tetragonal Ba1 Co1 Mn1 O5 Y1 (P4mm) by r2SCAN+U => Co-site Vzz 7.64 ×10²¹ V/m², ηQ(Co) 0.84, absolute value of eQV_zz/h at the cobalt nucleus 77.6 MHz, highest nuclear quadrupole resonance frequency of cobalt 15.4 MHz, Mn-site Vzz -1.70 ×10²¹ V/m², ηQ(Mn) 0.01